[r2SCAN] Bi2Te3O10 (C2/c), -2.25% biaxial strain in the (001) plane: longest distance from Bi to its first shell of neighbours = 2.557 Å, strain normal to the (001) plane = 1.185 %
[r2SCAN] monoclinic AgSnBi2Te4 (P2/m), under 2 GPa: longest distance from Bi to its first shell of neighbours = 3.193 Å, change in volume = -3.714 %
[r2SCAN] orthorhombic Sr2ZnPBi (Cmc21): longest distance from Bi to its first shell of neighbours = 3.404 Å
[PBEsol] Bi-IV, uniaxial strain ε = +3% along [001]: longest distance from Bi to its first shell of neighbours = 3.662 Å, mean transverse strain = -1.080 %